First-principles data

the (001) facet of monoclinic-phase ZrO$_2$, fluorinated to 7.5 bridging F per nm² was studied in r²SCAN ΔSCF on r²SCAN+rVV10 geometries (remark: its lab check passed, but had no case like this; its calibration, in a metal, may not carry over), where its binding energy E$_b$ of the 3d5/2 level of interior zirconium approximately 5 Å deep (with respect to the vacuum level, aligned to one measured peak) equals 187.76 eV.